Crystal  System  Method  Remark  ⁷¹Ga NMR quadrupolar coupling parameter C_Q [MHz]  Quadrupole asymmetry parameter η
amorphous InGaZnO4  Ga atom (neighbours O at 1.80, 1.86 and 1.87 Å; H at 1.60 Å; nearest metal In at 2.95 Å; 1.6 Å from the defect) at interstitial H (charge -1; as H on metal; nearest metals Ga at 1.6 Å, Zn at 1.8 Å, Zn at 2.9 Å, Zn at 3.2 Å and Zn at 3.3 Å)  LAK on r2SCAN geometries  such values missed their lab check; a learned potential made the glass; the structure isn't a minimum in HSE06; usually not the lowest form at this charge  12.1  0.11